DFT results

clean RuAl(110), surface Ru atom (bonded to 6 Al and 4 Ru, and to Cl and Ga of the adsorbate; 0.2 Å above the adsorbate-free surface's top heavy atom) beside reacted GaCl3 (split into ClGa (on Ru) and 2 × Cl (on Al and Ru)), coverage 1.00 per nm² by r2SCAN ΔSCF on r2SCAN+rVV10 geometries (remark: its lab check passed, but had no case like this; other products may be lower) -> Ru 3d5/2 binding energy shift relative to the substrate peak 0.14 eV, ΔBE_initial(Ru 3d5/2) vs. substrate peak 0.18 eV, ΔBE_final(Ru 3d5/2) vs. substrate peak -0.04 eV